Computed values

When C_O with added H near the a-Al2O3/a-InGaZnO4 interface (6.3 Å into the a-InGaZnO4 from interface 2) is calculated with HISS (remark: one site in one model; one charge is only metastable; the glass itself may hold the carrier; the passivant doesn't stay bonded at the defect; the defect moves or rebonds away from this site; includes a wider rearrangement of the stack; an unsure charge correction; its depth differs with its charge; the same calculation in HSE06 missed its lab check), the (+7/+1) charge transition level above the VBM of amorphous InGaZnO4 is 4.08 eV.

When N on O's site near the interface of amorphous SiO2 on amorphous InGaZnO4 (model 2) (1.5 Å into the amorphous InGaZnO4 from interface 1) is calculated with DFT-r2SCAN (remark: one site in one model; the glass itself may hold the carrier; the defect moves or rebonds away from this site; an unsure charge correction; the same calculation in HSE06 missed its lab check), the (+4/0) charge transition level above the VBM of amorphous InGaZnO4 is 0.98 eV.

When interstitial O near the interface of amorphous HfO2 on amorphous InGaZnO4 (3.8 Å into the amorphous HfO2 from interface 1, bonded to 3 Hf at charge +2, bonded to 1 Ga + 2 Hf + 1 In at charge -2) is calculated with HISS (remark: one site in one model; a metastable level in HSE06; the defect moves or rebonds away from this site; the same calculation in HSE06 missed its lab check), the (+1/0) charge transition level above the VBM of amorphous InGaZnO4 is 1.83 eV.